Simulation summary

formula & space group & system & method & remark & result \\
\hline
tetragonal Cd$_5$SSe$_4$ & I4/m & - & DFT (r2SCAN) & - & formation energy per atom -0.65 eV per atom \\
tetragonal HfSb$_2$ScTi$_2$ & I4mm & (100) surface, 3.9 Å film & hybrid DFT (HSE06) & - & electronic DOS in a window of about ±0.2 eV centered on the Fermi energy 0.769 states/eV per atom \\
ScAl2 & P6/mmm & (11-20) surface, 13.4 Å film & mBEEF & - & electronic DOS in a window of about ±0.2 eV centered on the Fermi energy 0.452 states/eV per atom \\
In2Te3 & R-3c & (0001) surface, 6.7 Å film & r2SCAN+D3(BJ) & - & ionization energy 5.42 eV \\
tetragonal BiMg$_8$ & I4/mmm & (100) surface, 19.4 Å film & hybrid DFT (HSE06) & - & computed bandgap energy 0.00 eV \\
BaLa2S4 & Cmcm & neutral F interstitial, 28-atom cell, from the pure elements & DFT (r2SCAN) & - & energy of formation -2.14 eV \\
rhombohedral Ge$_6$Se$_8$Sn & R-3 & - & DFT (r2SCAN) & - & hole effective mass m$_h$* harmonically averaged over directions 0.965 m_0 \\
HfZrS2Te2 & P2/m & sheet, 3 layers & r2SCAN+D3(BJ) & doubtful & work function 5.11 eV \\
orthorhombic Fe$_5$Ga & Cmmm & - & DFT-PBEsol & - & bulk elastic modulus 183 GPa \\
Au8Ag & I4/mmm & (110) surface, 6.1 Å film & MS0 & - & work function 5.16 eV \\
rhombohedral SiTe & R-3m & Si-site Ni (NiSi), 1 in 14 & DFT (LDA) & - & substitution energy E$_{sub}$ 0.27 eV \\
tetragonal ClHgTl & P4/nmm & (100) surface, 6.5 Å film & WC & doubtful: it includes the strain energy of another functional's geometry & specific surface energy 0.22 J m-2 \\